Simulation summary

* a-InGaZnO$_4$ at a low density of 5.53 g/cm³, O atom (bonded to 1 In and 2 Ga; to 2 In and 1 Ga without the defect; 3.05 Å from the defect) at interstitial H (charge -1; as a hydroxyl; nearest metals In at 2.5 Å, Ga at 2.5 Å, Ga at 2.6 Å, Zn at 2.6 Å and In at 3.1 Å): LAK on r2SCAN geometries (remark: such values missed their lab check; a learned potential made the glass; metals trap two of the electrons, and in HSE06 such forms are almost never as stable as charge +1; includes a lasting rearrangement of the glass) NQCC C_Q for ¹⁷O 5.32 MHz